First-principles data

crystal & case & method & remark & result \\
\hline
melt-quenched amorphous InGaZnO$_4$ (quench rate 270 K/ps) & In atom (neighbours O at 2.12, 2.14, 2.16, 2.19, 2.27 and 2.34 Å; nearest metal Zn at 2.89 Å; 4.63 Å from the defect) at an O vacancy holding one H (charge 0; as H on metal; the missing O was bonded to 1 In, 1 Ga and 1 Zn; nearest metals Zn at 1.7 Å, In at 2.1 Å, Ga at 2.5 Å, Zn at 3.2 Å and Zn at 3.5 Å) & r2SCAN & a learned potential made the glass; this form is never the stable one in HSE06 & s contribution to the local spin moment in the PAW sphere 0.002 electrons; on-site p spin magnetisation within the PAW radius 0.000 electrons; d-orbital spin population in the atom's PAW sphere 0.000 electrons \\
the gas-phase dissociative ionization e⁻ + SnMe3(tBu) → SnMe2(tBu)⁺ + CH3 + 2 e⁻ & - & ωB97M-V//ωB97X-D3(BJ) & not checked against measurements & thermochemical reaction threshold ΔE(0 K) 9.15 eV \\
F/NH-terminated β-Si$_3$N$_4$(0001) (6.0 F/nm², 6.0 NH/nm²) after adsorption of 4.0 HF/nm² & surface unit cell of 1.50 nm² & r2SCAN+rVV10 & a rebuilt layer, which a real surface needn't reach; from a provisional projection & mean ICOHP per F–Si bond, added F with 1 Si neighbours -8.82 eV; ⟨ICOBI⟩(F–Si), added F, CN_Si = 1 0.65 \\
cleavage of the SCl–F bond in gas-phase SFCl & - & CCSD(T)//ωB97X-D3(BJ) & not checked against measurements & bond dissociation energy D_0 3.48 eV \\